Q: What does DFT-r2SCAN give for Zr2PdGa (space group P4/mmm, #123)?
A: The states at the Fermi level is 0.89 per eV per atom.

Task: estimate the DFT-r2SCAN result for Ca3Mg2Zn (space group Cmcm, #63).
Answer: states at the Fermi level 0.72 per eV per atom

Task: estimate the DFT-r2SCAN result for AgIr2S4 (space group Fd-3m, #227).
Answer: states at the Fermi level 0.75 per eV per atom

Q: What does DFT-r2SCAN give for Ta3Fe5B2 (space group P4/mbm)?
A: The states at the Fermi level is 0.29 per eV per atom.